Calculated properties

Q: What does r²SCAN on HSE06 geometries give for a defect pair of boron incorporated on the aluminum sublattice and a hydrogen interstitial in wurtzite AlN [P6_3mc] (charge 0, spin 1/2, about Cs symmetry, nucleus: H with 1 N at 1.02 Å, part of the defect, 1.88 Å from the atom with the most spin) (remark: this charge is never the stable one)?
A: The isotropic ¹H hyperfine coupling a is 1.09 MHz, the axial ¹H hyperfine coupling b (A∥ = a + 2b) is 8.21 MHz and the net spin on the atom (in its Voronoi cell) is 0.028 electrons.